Simulation summary

Ti2TaMoCo8 (Pmm2, No. 25), substitutional Zr impurity at the Ti site (next to 12 Co, 2 Ta and 2 Ti), 1 in every 4 substituted
functional: PBEsol
density of states within about 0.4 eV of the Fermi level: 1.466 states/eV per atom
spin polarisation near the Fermi level: -8.77 %
largest spin moment on one atom: 0.361 μB

PdAu4Al (Amm2, No. 38), substitutional Ag impurity at the Pd site, 1 in every 6 substituted
functional: LDA
density of states within about 0.4 eV of the Fermi level: 0.334 states/eV per atom

Ta3Pd7Au2 (I4/mmm, No. 139)
functional: rev-vdW-DF2
density of states within about 0.4 eV of the Fermi level: 0.476 states/eV per atom

HfZrNbN3 (P-6m2)
functional: HSE12s
density of states within about 0.4 eV of the Fermi level: 0.169 states/eV per atom

SiGe8C (Cm, No. 8)
functional: GFN1-xTB (tight binding)
density of states within about 0.4 eV of the Fermi level: 0.137 states/eV per atom

La2Pt2PAsO2 (P4mm, No. 99)
functional: PBEsol
density of states within about 0.4 eV of the Fermi level: 0.428 states/eV per atom

BaEuFe2O5 (P4/mmm), neutral O interstitial, 36-atom cell
functional: r2SCAN
remark: not the ground state
density of states within about 0.4 eV of the Fermi level: 0.496 states/eV per atom
spin polarisation near the Fermi level: -0.88 %
net spin moment of the cell: 61.46 μB
largest spin moment on one atom: 6.352 μB

BaInAuGe2 (I4mm, No. 107), neutral Au vacancy, 25 atoms/cell
functional: PBEsol
density of states within about 0.4 eV of the Fermi level: 0.396 states/eV per atom